Task: estimate the transition-state theory on rev-vdW-DF2//r²SCAN+rVV10 result for (1-ethyl-1,4-cyclohexadiene)(ethylbenzene)ruthenium adsorbed on alpha-cristobalite SiO2(101) with 4.9 surface hydroxyls per nm² present as single silanols (1.63 nm² periodic slab, gas held at 10 Pa) (remark: not checked against measurements).
Answer: log10 θ_eq of the intact molecule at 250 °C, neglecting reactions -7.7

Q: What does r²SCAN+rVV10 give for RuO4 adsorbed on a full inhibitor layer of octylphosphonic acid (bound by OctPO3H2 → PC8H18O3* + ½ H2; 5.0 per nm²), less one molecule per cell, on clean TiN(100) surface (1.78 nm² supercell) (remark: not checked against measurements; its electronic state is in doubt)?
A: The adsorption energy of the intact molecule, negative when bound is -5.22 eV.

Task: estimate the optB88-vdW//r²SCAN+rVV10 result for tetrakis(tert-butoxo)hafnium adsorbed on chlorinated monoclinic HfO2(-111) slab with a terminal Cl density of 2.3 nm⁻² and a bridging Cl density of 6.9 nm⁻² (1.31 nm² supercell) (remark: not checked against measurements; includes the strain of a crowded layer).
Answer: adsorption energy of the intact molecule, negative when bound -1.29 eV

Task: estimate the rev-vdW-DF2//r²SCAN+rVV10 result for an inhibitor layer of (dimethylamino)trimethylsilane (bound by SiMe3(NMe2) → SiC5H14N* + ½ H2) on clean Ru(10-10) surface (0.92 nm² supercell) (remark: r2SCAN+rVV10 missed its lab check on layers' densities and losses; its electronic state is in doubt).
Answer: maximum coverage before sites run out or added molecules gain over 1.3 eV less than the first 2.2 molecules per nm²

Task: estimate the transition-state theory on optB88-vdW//r²SCAN+rVV10 result for the reaction Hf(NMe2)4 → C8H23HfN4* + H* (by C-H scission; Hf(NMe2)4 = tetrakis(dimethylamido)hafnium) at a full inhibitor layer of (3-aminopropyl)triethoxysilane (bound by APTES → SiC7H18NO2* + C2H5O*; 1.3 per nm²) on clean W(110) surface (1.48 nm² periodic slab, gas held at 10 Pa) (remark: not checked against measurements; a product has no bond to the surface, and might desorb; assumes that the H is carried off; its electronic state is in doubt; the reference layer relaxed to a lower form; with estimated vibrations).
Answer: log10 of the net turnover frequency in s⁻¹ at 150 °C, neglecting competing reactions -17.7, log10 of the net turnover frequency in s⁻¹ at 250 °C, neglecting competing reactions -15.7 and log10 of the net turnover frequency in s⁻¹ at 350 °C, neglecting competing reactions -14.2